{"formula": "boron nitride (BN)", "sg": "No. 216", "case": "B knock-on, T = 0 K, N = 184 atoms, CN = 4 (N), PKA direction [0.27 -0.77 1], 48° off the PKA→N bond vector, impact parameter b = 0.6 Å to B 2.5 Å ahead", "xc": "r2SCAN molecular dynamics", "remark": "not checked against measurements", "total formation energy of the relaxed defects left by a recoil of 117 eV [eV]": 15.50, "total formation energy of the relaxed defects left by a recoil of 128 eV [eV]": 15.50}